First-principles data

With RPBE//r2SCAN+rVV10, we obtain for the reaction Si3H8(g) + H* → Si2H5* + SiH4(g) (exchange with a surface group; the molecule's Si atom gives one of its own H atoms to the leaving group, and takes the surface's) at a surface Si atom on H-covered Si(001)-2×1 (2.36 nm² cell) (remark: not checked against measurements) an activation barrier (from the adsorbed state) of 1.71 eV, a transition-state energy (relative to the separated reactants) of 2.14 eV, a reverse barrier (from the adsorbed products) of 1.81 eV and an overall barrier (largest rise from any state to a later one, desorption included) of 2.14 eV.
Calculations on the reaction Si(nPr)(OMe)3 → Si(nPr)(OMe)2* + OMe* (Si(nPr)(OMe)3 = trimethoxy(propyl)silane) on a-Ta2O5 slab with 4.7 surface OH per nm² (simulation cell cross-section 1.27 nm²) with ωB97M-V//r2SCAN+rVV10 (remark: r2SCAN+rVV10 missed its lab check on barriers; one patch of a glass that a learned potential made; the slab has a lower form) yield an activation barrier (from the adsorbed state) of 0.87 eV and a transition-state energy (relative to the separated reactants) of -0.87 eV.
Calculations on the reaction butanal → C4H8O(CH3)* (in which the surface's Si-C bond parts, with what it took from the surface in brackets) on SiOCH, modeled as methylated amorphous SiO2 with 2.8 Si-CH3 and 1.4 OH per nm² (simulation cell cross-section 1.45 nm²) with r2SCAN+rVV10 (remark: this method missed its lab check on barriers; one patch of a glass that a learned potential made; the slab may have a lower form) yield an activation barrier (from the adsorbed state) of 2.65 eV and a transition-state energy (relative to the separated reactants) of 1.81 eV.
Calculations on the reaction P (second layer) + Ge (top layer) → P (top layer) + Ge (second layer) (direct exchange between the top two layers; the two bonded atoms swap places directly, with no adatom or vacancy to help) on clean Si(001)-2×1, with its top layer of Ge (2.36 nm² cell) with HSE06-D3(BJ)//r2SCAN+rVV10 (remark: not checked against measurements; its electronic state is in doubt) yield an activation barrier of 2.11 eV and a reverse barrier of 2.22 eV.
With r2SCAN+rVV10, we obtain for the reaction SiH4(g) → SiH3* + H* (dissociative adsorption) at the two atoms of one dimer (bare Ge and bare Ge) on clean Si0.75Ge0.25(001)-2×1, strained to the lattice of Si (−1.0%) (2.36 nm² cell) (remark: this method missed its lab check on barriers; one random arrangement of the alloy) an activation barrier (from the adsorbed state) of 0.59 eV, a transition-state energy (relative to the separated reactants) of 0.20 eV, a reverse barrier of 1.79 eV and an overall barrier (largest rise from any state to a later one) of 0.59 eV.
With r2SCAN+rVV10, we obtain for the reaction C3H8(g) → CH(CH3)2* + H* (dissociative adsorption) at two neighbouring atoms of a step's edge (bare Si and bare Si) on bilayer-stepped 4H-SiC(000-1), otherwise H-saturated (periodic surface cell, 2.62 nm²) (remark: this method missed its lab check on barriers; a spin crossing wasn't calculated; a structure isn't fully relaxed) an activation barrier (from the adsorbed state) of 1.00 eV and an overall barrier (largest rise from any state to a later one) of 1.00 eV.
Calculations on the etch step Br2(g) → Br (on 1 Ge) + Br (on 1 Si) (Br2 breaking its Br-Br bond) on bare Si0.5Ge0.5(100), with buckled dimers (p(2×2)) (1.22 nm² cell) with r2SCAN+rVV10 (remark: not checked against measurements; no saddle was found; one random arrangement of the alloy) yield an activation barrier (from the start of the path) of 0.00 eV.
Calculations on the reaction HexSH → C6H13S* + H* (by S-H scission; HexSH = hexanethiol) on a-Al2O3 slab with 7.2 surface OH per nm² (simulation cell cross-section 1.11 nm²) with HSE06-D3(BJ)//r2SCAN+rVV10 (remark: r2SCAN+rVV10 missed its lab check on barriers; crowded by its periodic images; one patch of a glass that a learned potential made; the slab has a lower form) yield an activation barrier (from the adsorbed state) of 0.82 eV.
With r2SCAN+rVV10, we obtain for the reaction OH* → O* + H* (decomposition of an adsorbed fragment; the group's H moves to a surface N atom that is three or more bonds from its site, and its O atom bonds to a surface Ga atom that is two bonds from its site) at two bonded surface atoms (Ga-OH and N-H) on GaN (10-10) surface, otherwise clean (periodic surface cell, 1.32 nm²) (remark: this method missed its lab check on barriers) an activation barrier of 1.47 eV and a reverse barrier of 0.66 eV.
Calculations on the reaction O-H* + HfCl4 → O-HfCl3* + HCl (first ligand exchange) on hydroxylated hexagonal La2O3(0001), with 10.0 OH per nm² (1.20 nm² cell) with rev-vdW-DF2//r2SCAN+rVV10 (remark: r2SCAN+rVV10 missed its lab check on barriers; a higher saddle may lie on the way; a lower path may exist; other bonds change too; the saddle may be that of another motion) yield an activation barrier (from the adsorbed state) of 1.81 eV, a transition-state energy (relative to the separated reactants) of -1.65 eV and a reverse barrier (from an intermediate) of 1.74 eV.
Calculations on the reaction SiHCl3(g) → SiHCl2* + Cl* (dissociative adsorption) at the two atoms of one dimer (bare Si and bare Si) on Si(001) 2×1 surface, H-terminated away from the reaction site, with one Sb atom in the nearest top-layer site of the same kind not bonded to the reaction site (no H bonded to Sb, surface unit cell of 2.36 nm²) with RPBE//r2SCAN+rVV10 (remark: r2SCAN+rVV10 missed its lab check on barriers) yield an activation barrier (from the adsorbed state) of 0.29 eV, a transition-state energy (relative to the separated reactants) of 0.42 eV, a reverse barrier of 1.94 eV and an overall barrier (largest rise from any state to a later one) of 0.42 eV.
With HSE06-D3(BJ)//r2SCAN+rVV10, we obtain for the reaction Mo(cht)(CO)3 → Mo(cht)(CO)2* + CO (Mo(cht)(CO)3 = tricarbonyl(cycloheptatriene)molybdenum) on non-crystalline Si3N4 with 4.3 surface NH2 and 4.3 surface NH per square nanometer (simulation cell cross-section 1.16 nm²) (remark: r2SCAN+rVV10 missed its lab check on barriers; its edge-sharing tetrahedra may be unusually reactive; one patch of a glass that a learned potential made; the slab has a lower form) an activation barrier (from the adsorbed state) of 1.52 eV and a transition-state energy (relative to the separated reactants) of 0.49 eV.
With HSE06-D3(BJ)//r2SCAN+rVV10, we obtain for the reaction SiH2Cl2(g) → SiHCl2* + H* (dissociative adsorption) at the two atoms of one dimer (bare Si and bare Si) on clean Si(001)-(2×1) with a single subsurface Ga dopant atom just under the site (periodic surface cell, 2.36 nm²) (remark: r2SCAN+rVV10 missed its lab check on barriers) an activation barrier (from the adsorbed state) of 0.19 eV, a transition-state energy (relative to the separated reactants) of -0.33 eV, a reverse barrier of 2.28 eV and an overall barrier (largest rise from any state to a later one) of 0.19 eV.
With r2SCAN+rVV10, we obtain for the etch step *MoOF2 + *F → MoOF3(g) (the Mo is an adatom, and takes F from the terrace) on Mo(110) with 8.0×10¹⁴ F/cm² on its terrace (1.12 nm^2 surface supercell) (remark: not checked against measurements; a structure isn't fully relaxed) an activation barrier (from the start of the path) of 0.54 eV and a reverse barrier (from the adsorbed products) of 0.18 eV.
With r2SCAN+rVV10, we obtain for the reaction hexyne → C6H9* + H* (by C-H scission; hexyne = 3-hexyne) on bare copper(111) (simulation cell cross-section 0.88 nm²) (remark: this method missed its lab check on barriers) an activation barrier (from the adsorbed state) of 1.20 eV and a transition-state energy (relative to the separated reactants) of -0.71 eV.
Calculations on the ligand transfer F* + Si(CH3)4 → CH3* + SiF(CH3)3, which hands CH3 to a top Hf atom (originally bonded to 5 F and 3 O) on fluorinated monoclinic HfO2(-111), with 18.3 F per nm² (1.31 nm² cell) with RPBE//r2SCAN+rVV10 (remark: r2SCAN+rVV10 missed its lab check on barriers; a higher saddle may lie on the way; other bonds change too; the starting site has a lower form; the surface is metastable, as it has a lower form) yield an activation barrier (from the adsorbed state) of 2.62 eV, a transition-state energy (relative to the separated reactants) of 2.92 eV and a reverse barrier (from the adsorbed products) of 0.78 eV.
Calculations on the reaction SiMe2(NMe2)2 → SiMe2(NMe2)* + NMe2* (with further changes of bonds; SiMe2(NMe2)2 = bis(dimethylamino)dimethylsilane) on bare C54-TiSi2(001) (1.57 nm² cell) with rev-vdW-DF2//r2SCAN+rVV10 (remark: r2SCAN+rVV10 missed its lab check on barriers; a lower path may exist; other bonds change too; the slab has a lower form) yield an activation barrier (from the adsorbed state) of 0.35 eV and a transition-state energy (relative to the separated reactants) of -0.86 eV.
With rev-vdW-DF2//r2SCAN+rVV10, we obtain for the reaction O-H* + MoO2Cl2 → O-MoO2Cl* + HCl on hydroxylated monoclinic ZrO2(-111) with 4.5 bridging OH nm⁻² (simulation cell cross-section 1.33 nm²) (remark: r2SCAN+rVV10 missed its lab check on barriers; a higher saddle may lie on the way; includes a rearrangement of the surface; the saddle covers only part of the step) an activation barrier (from the adsorbed state) of 0.51 eV.
Calculations on the etch step *RuF3 + *F → RuF4(g) (the Ru is an adatom, and takes F from the terrace) on Ru(0001) with 1.0×10¹⁴ F/cm² on its terrace (1.01 nm^2 surface supercell) with rev-vdW-DF2//r2SCAN+rVV10 (remark: not checked against measurements; a higher saddle may lie on the way; a structure isn't fully relaxed) yield an activation barrier of 0.65 eV and a reverse barrier (from the adsorbed products) of 0.09 eV.
Calculations on the reaction Ge-H* + Hf(NEtMe)4 → Ge-Hf(NEtMe)3* + HNEtMe (ligand exchange on a hydrogen-ended surface) on Ge(100)-(2×1), with one H on each dimer atom (1.28 nm² cell) with RPBE//r2SCAN+rVV10 (remark: not checked against measurements; a lower path may exist) yield an activation barrier (from the adsorbed state) of 0.29 eV, a transition-state energy (relative to the separated reactants) of 0.96 eV, a reverse barrier (from the adsorbed products) of -0.21 eV and an overall barrier (largest rise from any state to a later one, desorption included) of 1.18 eV.
Calculations on the reaction O-H* + O-AlMeCl* → (O)2AlCl* + CH4 (later ligand exchange; following O-H* + AlMe2Cl → O-AlMeCl* + CH4; the grafted Al is bonded to one O and one OH of the surface) on amorphous InGaZnO4 with an areal OH density of 6.9 groups/nm² (periodic surface cell, 1.16 nm²) with ωB97M-V//r2SCAN+rVV10 (remark: r2SCAN+rVV10 missed its lab check on barriers; one patch of a glass that a learned potential made) yield an activation barrier of 1.45 eV and a reverse barrier (from the adsorbed products) of 1.08 eV.
Calculations on the reaction APTES → C9H22NO3Si* + H* (by C-H scission, with the H going to the surface's N; APTES = (3-aminopropyl)triethoxysilane) on clean TiN (100) facet (simulation cell cross-section 1.16 nm²) with optB88-vdW//r2SCAN+rVV10 (remark: r2SCAN+rVV10 missed its lab check on barriers; crowded by its periodic images) yield an activation barrier (from the adsorbed state) of 1.38 eV and a transition-state energy (relative to the separated reactants) of -1.42 eV.
Calculations on the reaction Si-H + H2S → Si-SH + H2 of one molecule with one Si-H bond in Si44N62H26 model of a-SiN:H with 20% hydrogen content (averaged over 3 representative bonds) with r2SCAN+rVV10 (remark: barely checked against measurements; the glass is a bond-switching model; probably about 0.2 eV too low, to judge by coupled cluster on molecules; at some sites it includes the molecule's move from another atom, where it may react more easily) yield an activation barrier (from the molecule's lowest state beside the bond) of 1.35 eV.
With ωB97M-V//r2SCAN+rVV10, we obtain for the reaction O-H* + Si2Cl6 → O-Si(SiCl3)Cl2* + HCl (first ligand exchange; SiCl3 = trichlorosilyl) on hydroxylated bixbyite In2O3(111) with 3.4×10¹⁴ cm⁻² bridging OH groups (periodic surface cell, 1.78 nm²) (remark: r2SCAN+rVV10 missed its lab check on barriers; other bonds change too) an activation barrier (from the adsorbed state) of 0.61 eV, a transition-state energy (relative to the separated reactants) of -1.07 eV and an overall barrier (largest rise from any state to a later one, desorption included) of 0.61 eV.
Calculations on the ligand transfer F* + Hacac → acac* + HF, which hands acac to the added Al atom (originally bonded to 5 F) on defective α-AlF3(01-12) surface with one AlF3 added as an ad-unit (1.92 nm^2 surface supercell) with RPBE//r2SCAN+rVV10 (remark: r2SCAN+rVV10 missed its lab check on barriers; a higher saddle may lie on the way; a lower path may exist; the barrier may be largely the molecule's release from another site; the saddle may be that of another motion; this method's largest rise lies between other states) yield an activation barrier (from the adsorbed state) of 1.34 eV, a transition-state energy (relative to the separated reactants) of 0.42 eV, a reverse barrier (from the adsorbed products) of 0.41 eV and an overall barrier (largest rise from any state to a later one, desorption included) of 1.41 eV.
Calculations on the reaction Si(nPr)Cl3 → SiC3H7Cl* + Cl* + Cl* (in which further bonds part too; Si(nPr)Cl3 = trichloro(propyl)silane) on bare tungsten(110) (simulation cell cross-section 1.13 nm²) with r2SCAN+rVV10 (remark: this method missed its lab check on barriers; a lower path may exist) yield an activation barrier (from the adsorbed state) of 0.36 eV and a transition-state energy (relative to the separated reactants) of -0.64 eV.
With r2SCAN+rVV10, we obtain for the reaction Zn(CH3)2(g) → ZnCH3* + CH3* (dissociative adsorption; ZnCH3 goes to the P atom and CH3 to the In atom) at the two atoms of one dimer (bare In and bare P) on clean InP(001) with the (2×4) mixed-dimer reconstruction (periodic surface cell, 2.77 nm²) (remark: this method missed its lab check on barriers; no saddle was found; the barrier from the intact adsorbed state is unknown) an activation barrier (from the start of the path) of 0.00 eV.
With rev-vdW-DF2//r2SCAN+rVV10, we obtain for the reaction butanal → C4H7O* + H* (by C-H scission) on bare Pt(111) (1.07 nm² cell) (remark: r2SCAN+rVV10 missed its lab check on barriers; its electronic state is in doubt) an activation barrier (from the adsorbed state) of 0.11 eV and a transition-state energy (relative to the separated reactants) of -0.53 eV.
With rev-vdW-DF2//r2SCAN+rVV10, we obtain for the reaction SiH4(g) + H* → SiH3* + H2(g) (exchange with a surface group; the molecule's H atom bonds to the surface group's H atom, and the rest of the molecule stays on the surface) at a surface P atom on GaP(001)-(2×2), H-covered (one H atom per surface dimer, 1.18 nm² supercell) (remark: not checked against measurements) an activation barrier (from the adsorbed state) of 1.36 eV, a transition-state energy (relative to the separated reactants) of 1.12 eV, a reverse barrier (from the adsorbed products) of 0.87 eV and an overall barrier (largest rise from any state to a later one, desorption included) of 1.36 eV.
With RPBE//r2SCAN+rVV10, we obtain for the reaction Sn (second layer) + Si (top layer) → Sn (top layer) + Si (second layer) (direct exchange between the top two layers; the two bonded atoms swap places directly, with no adatom or vacancy to help) on Si(001)-(2×1):Cl (periodic surface cell, 2.36 nm²) (remark: not checked against measurements) an activation barrier of 2.97 eV and a reverse barrier of 3.04 eV.
With HSE06-D3(BJ)//r2SCAN+rVV10, we obtain for the ligand transfer F* + Hhfac → hfac* + HF, which hands hfac to a top Y atom (originally bonded to 8 F) on (010) YF3 surface (1.66 nm^2 surface supercell) (remark: r2SCAN+rVV10 missed its lab check on barriers) an activation barrier (from the adsorbed state) of 0.63 eV, a transition-state energy (relative to the separated reactants) of -0.38 eV and a reverse barrier (from the adsorbed products) of 0.16 eV.
Calculations on the reaction O-H* + TiCl4 → O-TiCl3* + HCl (first ligand exchange) on hydroxylated wurtzite ZnO(10-10), with 3.0 terminal OH, 3.0 bridging OH and 3.0 H2O per nm² (periodic surface cell, 1.34 nm²) with rev-vdW-DF2//r2SCAN+rVV10 (remark: r2SCAN+rVV10 missed its lab check on barriers; a lower path may exist; other bonds change too) yield an activation barrier (from the adsorbed state) of 0.81 eV, a transition-state energy (relative to the separated reactants) of -0.36 eV, a reverse barrier (from the adsorbed products) of 0.68 eV and an overall barrier (largest rise from any state to a later one, desorption included) of 0.81 eV.